- CsInO₂ (space group I4̄2d, no. 122): HSE06 calculated least direct gap 3.37 eV, calculated band gap with spin-orbit coupling 3.37 eV
- C16H13Br2NO (space group P21/m): r²SCAN+rVV10 shifted to the HSE06 gap refractive index at 589 nm (along b) 1.59, refractive index at 589 nm (at 16° from a) 2.05, refractive index at 589 nm (at 34° from c) 2.34